First-principles data

[DFT (r2SCAN)] Ti6NbGa5 (Immm): formation energy = -0.45 eV per atom
[r²SCAN+rVV10] C5H6N2O5 (P-1, no. 2): formation energy = -0.71 eV per atom
[r²SCAN+U] Rb2PuO2Cl4 (C2/m, no. 12): formation energy = -2.25 eV per atom
[r²SCAN+rVV10] AcSbOS2 (P4/nmm, no. 129): formation energy = -1.89 eV per atom